First-principles data

HSE06 ΔSCF on r²SCAN+rVV10 geometries gives a Cl atom (bonded to Si of the surface) of the adsorbed product of the step HfCl4 → HfCl3* + Cl* on bare α-quartz SiO2(0001), closed by siloxane bridges (coverage 0.70 per nm²) (remark: not checked against measurements; the product may have lower forms) a core-level Cl 2p3/2 binding-energy shift (relative to Cl bonded to Hf in gaseous HfCl4) of -0.50 eV.
PBEsol ΔSCF on r²SCAN+rVV10 geometries gives a Cl atom (in Cl5W; bonded to W; Cl-W 2.27 Å; one of 3 alike) of reacted WCl6 (split into Cl5W (on Hf and O) and Cl (on Hf)) on OH-terminated amorphous HfO2 (6.7 OH nm⁻²) (at a coverage of 0.84/nm²) (remark: not checked against measurements; one small patch, and a learned potential made the glass; other products may be lower; less sure, as electrons probably drifted into a level that the hole pulls down) a core-level Cl 2p3/2 binding-energy shift (relative to Cl bonded to W in gaseous WCl6) of -1.55 eV.